DFT results

BiAuSr [P63mc], (11-20) face, 4.8-Å-thick slab | HSEsol+SOC | conduction band minimum below the vacuum level 3.03 eV
MgCa2Ba [P4/mmm], (110) face, 5.5-Å-thick slab | r2SCAN | calculated energy gap 0.00 eV
TiHfAsP [P-3m1], (11-20) face, 3.6-Å-thick slab | HSE06 | work function Φ 4.73 eV
CoIr4 [I4/m] | PBEsol+DMFT | max. long-lived d moment (PM state) 0.503 Bohr magnetons | largest unscreened (instantaneous) d-shell local moment 1.567 Bohr magnetons | quasiparticle mass renormalization 1.292
LaCuNiGe2 [I-4m2], (100) surface, 6.3 Å film | SG4 (remark: doubtful: it includes the strain energy of another functional's geometry) | surface energy σ 1.58 J m⁻²
Cu4Co3 [I4mm] | PET-OMat-S (machine-learned potential) (remark: without LO-TO splitting) | highest-frequency Γ mode without LO–TO splitting 273 1/cm
AlIn4N2As3 [R3m], (11-20) face, 5.9-Å-thick slab | HSE12 | calculated energy gap 1.27 eV
MnCu4Se4 [I-42m], (001) face, 5.6-Å-thick slab | BLYP | work function Φ 4.15 eV
Al3InPAs3 [Pmm2], Mg substituting for In, 1 in every 4 substituted | PBEsol | ΔE_sub 0.12 eV
hexagonal GaTe [P63/mmc], Fe substituting for Te, 1 in 16 | r2SCAN+D3(BJ) | ΔE_sub 3.86 eV
Sn2CoZr6 [P-62m], neutral Co on the Sn site, simulation box of 27 atoms | PBEsol | electronic DOS in a window of about ±0.4 eV centered on the Fermi energy 1.090 states/eV per atom
Pt4TiZr2Si4 [Immm] | PBEsol | heat of formation -0.99 eV/atom
Cu2Pd [I4/mmm], neutral vacancy on the Cu sublattice, simulation box of 27 atoms | HSEsol | electronic DOS in a window of about ±0.4 eV centered on the Fermi energy 0.195 states/eV per atom
wurtzite gallium mononitride, vanadium substituting for Ga, 1 in every 24 substituted | PET-OMat-S (machine-learned potential) | ΔE_sub 0.28 eV
In6Cu3Co [P3m1] | PBEsol | lowest ω_opt(Γ) (< 0 if imaginary) 51.42 1/cm
Zn6IrBa2 [P-3m1] | r2SCAN+SOC | V/N 22.8 Å^3/atom